formula	case	theory	remark	result
an isolated pair of neutral Fe and Os atoms	lowest electronic state found, spin-unrestricted	scalar-relativistic MP2	unlike r2SCAN's	number of excess majority-spin electrons at a distance of 1.1 Å 4; number of excess majority-spin electrons at a distance of 1.2 Å 4
single gas-phase pair of neutral He and La atoms	lowest electronic state found, spin-unrestricted	scalar-relativistic LDA	unlike r2SCAN's	number of excess majority-spin electrons at a distance of 0.1 Å 3; number of excess majority-spin electrons at a distance of 0.35 Å 3; number of excess majority-spin electrons at a distance of 0.5 Å 1; number of excess majority-spin electrons at a distance of 2.2 Å 1; number of excess majority-spin electrons at a distance of 2.4 Å 1; number of excess majority-spin electrons at a distance of 2.6 Å 1
single gas-phase pair of neutral Sr and Hf atoms	lowest electronic state found, spin-unrestricted	scalar-relativistic r2SCAN	-	number of excess majority-spin electrons at a distance of 1.4 Å 4; number of excess majority-spin electrons at a distance of 1.5 Å 4; number of excess majority-spin electrons at a distance of 1.6 Å 4; number of excess majority-spin electrons at a distance of 1.8 Å 4; number of excess majority-spin electrons at a distance of 2 Å 4; number of excess majority-spin electrons at a distance of 2.2 Å 4
single gas-phase pair of neutral Co and Sb atoms	lowest electronic state found, spin-unrestricted	scalar-relativistic r2SCAN	-	number of excess majority-spin electrons at a distance of 1.3 Å 2; number of excess majority-spin electrons at a distance of 1.4 Å 2; number of excess majority-spin electrons at a distance of 1.5 Å 0.00; number of excess majority-spin electrons at a distance of 1.6 Å 2; number of excess majority-spin electrons at a distance of 2.2 Å 4
single gas-phase pair of neutral Nb and Hg atoms	lowest electronic state found, spin-unrestricted	scalar-relativistic r2SCAN	-	number of excess majority-spin electrons at a distance of 0.9 Å 5; number of excess majority-spin electrons at a distance of 1 Å 5; number of excess majority-spin electrons at a distance of 1.1 Å 5; number of excess majority-spin electrons at a distance of 1.2 Å 5; number of excess majority-spin electrons at a distance of 1.3 Å 5; number of excess majority-spin electrons at a distance of 1.4 Å 5
an isolated pair of neutral Pd and Sb atoms	lowest electronic state found, spin-unrestricted	scalar-relativistic LDA	unlike r2SCAN's	number of excess majority-spin electrons at a distance of 2.4 Å 1
single gas-phase pair of neutral O and Tc atoms	lowest electronic state found, spin-unrestricted	scalar-relativistic LDA	unlike r2SCAN's	number of excess majority-spin electrons at a distance of 0.15 Å 1; number of excess majority-spin electrons at a distance of 1.5 Å 1
single gas-phase pair of neutral Mg and Pb atoms	lowest electronic state found, spin-unrestricted	scalar-relativistic r2SCAN	-	number of excess majority-spin electrons at a distance of 0.6 Å 0.00; number of excess majority-spin electrons at a distance of 0.7 Å 0.00; number of excess majority-spin electrons at a distance of 1 Å 2; number of excess majority-spin electrons at a distance of 1.1 Å 2; number of excess majority-spin electrons at a distance of 1.2 Å 2; number of excess majority-spin electrons at a distance of 1.3 Å 2
single gas-phase pair of neutral S and Sn atoms	lowest electronic state found, spin-unrestricted	scalar-relativistic Hartree-Fock	unlike r2SCAN's	number of excess majority-spin electrons at a distance of 0.4 Å 4
an isolated pair of neutral S and Rh atoms	lowest electronic state found, spin-unrestricted	scalar-relativistic r2SCAN	spin-contaminated, so the true ground state's may differ	number of excess majority-spin electrons at a distance of 0.3 Å 3
single gas-phase pair of neutral Zn and Ge atoms	lowest electronic state found, spin-unrestricted	scalar-relativistic r2SCAN	-	number of excess majority-spin electrons at a distance of 0.6 Å 0.00; number of excess majority-spin electrons at a distance of 0.7 Å 0.00; number of excess majority-spin electrons at a distance of 0.8 Å 0.00; number of excess majority-spin electrons at a distance of 0.9 Å 2; number of excess majority-spin electrons at a distance of 1 Å 2; number of excess majority-spin electrons at a distance of 1.1 Å 2
single gas-phase pair of neutral Zn and Sb atoms	lowest electronic state found, spin-unrestricted	scalar-relativistic r2SCAN	-	number of excess majority-spin electrons at a distance of 2.4 Å 3; number of excess majority-spin electrons at a distance of 2.6 Å 3
atomic Sr (isolated, charge 0)	lowest spin-unrestricted state found	scalar-relativistic r2SCAN	-	net number of unpaired spins 0.00; highest occupied orbital energy -3.58 eV
single gas-phase pair of neutral Br and Cs atoms	lowest electronic state found, spin-unrestricted	scalar-relativistic r2SCAN	-	number of excess majority-spin electrons at a distance of 0.8 Å 2; number of excess majority-spin electrons at a distance of 0.9 Å 2; number of excess majority-spin electrons at a distance of 1 Å 2; number of excess majority-spin electrons at a distance of 1.1 Å 2; number of excess majority-spin electrons at a distance of 1.2 Å 2; number of excess majority-spin electrons at a distance of 1.3 Å 2
single gas-phase pair of neutral Ca and W atoms	lowest electronic state found, spin-unrestricted	scalar-relativistic MP2	less sure, as one determinant describes the pair poorly; unlike r2SCAN's	number of excess majority-spin electrons at a distance of 2 Å 2
single gas-phase pair of neutral He and In atoms	lowest electronic state found, spin-unrestricted	scalar-relativistic r2SCAN	-	number of excess majority-spin electrons at a distance of 1.3 Å 1; number of excess majority-spin electrons at a distance of 1.4 Å 1; number of excess majority-spin electrons at a distance of 1.5 Å 1; number of excess majority-spin electrons at a distance of 1.6 Å 1; number of excess majority-spin electrons at a distance of 1.8 Å 1; number of excess majority-spin electrons at a distance of 2 Å 1